DFT results

Ga₄BAs₃Sb₂ (space group Cm) by MACE-MPA-0 (machine-learned potential) (remark: without LO-TO splitting) → top zone-centre optical mode 439 cm⁻¹
Sr₃Sc₄O₉ (space group R3) by hybrid DFT (HSE06) → computed band-gap energy 5.2 eV
VTiTaO6 (space group P42nm) by WC → maximum spin magnetic moment on a single atom 1.522 μB
CoPdAu2In (space group P3m1), +1% uniaxial strain along [0001] by PET-OMat-S (machine-learned potential) → energy difference ΔE with respect to the unstrained lattice 0.780 meV per atom, uniaxial stress (+ tensile, − compressive) 1.255 GPa
CrPd₉Ag₂ (space group P4/mmm), nonmagnetic calculation by TPSS → computed band-gap energy 0.0 eV
Al₇NSb₆ (space group I4̄m2) by hybrid DFT (HSE06) → volume per atom 25 A^3/atom
TiAg (space group I41/amd) by EAM (force field) → bulk elastic modulus 113 GPa
MnNb₄ (space group C2/m) by r²SCAN+rVV10 → density of states N(E) averaged over approximately EF ± 0.2 eV 0.806 states/eV per atom
Sr₄TaSbN₂O₆ (space group Amm2) by DFT (PBEsol) → volume per atom 15 A^3/atom
Hf3ZrFe4 (space group P4/mmm) by DFT (r2SCAN) → computed band-gap energy 0.0 eV
Ti2Br5I (space group Amm2) by DFT (r2SCAN) → computed band-gap energy 0.5 eV
stannic sulfide (SnS₂) (space group P6̄m2) by GW (G0W0@r²SCAN) → computed band-gap energy 1.3 eV [measured: SnS2 (P-3m1): band gap 2.2 eV (298 K, direct)]